Simulation summary

α-cristobalite SiO2(101) surface with 4.9 single silanol groups per nm², N atom (in C12H34HfN4; bonded to H, 2 C and Hf; donating an H bond to O; N-C 1.48 Å, N-Hf 2.30 Å) of reacted Hf(NEtMe)4 (turned into C12H34HfN4 (with H2 from the slab, on O)), adsorption density 0.61 nm⁻² by HSE06 ΔSCF on r2SCAN+rVV10 geometries (remark: not checked against measurements; other products may be lower) => core-level N 1s binding-energy shift (relative to N bonded to 2 C and Hf in gaseous Hf(NEtMe)4) 2.40 eV